Computed values

## HfZr2Co3Zn3In3 in Imm2, +1% biaxial strain in the (001) plane
DFT-PBEsol results
lowest optical phonon at the zone centre (negative if imaginary): 41.90 cm⁻¹